DFT results

formula	system	theory	remark	result
Ge(100)-(2×1), with one OH and one H on each dimer, and every OH on the same side of the row	Cl atom (bonded to Ge of the surface; accepting an H bond from O) of reacted ZrCl4 (split into Cl3HOZr (with OH from the slab, on O) and Cl (on Ge)), coverage 0.78 per nm²	HSE06 ΔSCF on r²SCAN+rVV10 geometries	not checked against measurements; other products may be lower	core-level Cl 2p3/2 binding-energy shift (relative to Cl bonded to Zr in gaseous ZrCl4) -2.59 eV
a-Ga2O3	O atom (bonded to 3 Ga; 2.75 Å from the defect) at interstitial H (charge +1; as a hydroxyl; nearest metals Ga at 2.3 Å, Ga at 2.4 Å, Ga at 2.7 Å, Ga at 2.7 Å and Ga at 3.0 Å)	HSE06 on r²SCAN geometries	such values missed their lab check; a learned potential made the glass	quadrupole coupling C_Q of ¹⁷O 4.46 MHz